Simulation summary

## OH-terminated α-cristobalite SiO₂(101), 4.9 single SiOH/nm², reaction O-H* + VCl4 → O-VCl3* + HCl (first ligand exchange), 1.63 nm² simulation cell
HSE06-D3(BJ)//r²SCAN+rVV10 results
remark: r2SCAN+rVV10 missed its lab check on barriers
activation energy with respect to the adsorbed reactant: 0.62 eV
ETS − E(separated reactants): -0.10 eV
reverse activation barrier measured from the adsorbed final state: 0.38 eV
overall activation energy, largest rise from any state to a later one, with desorption included: 0.62 eV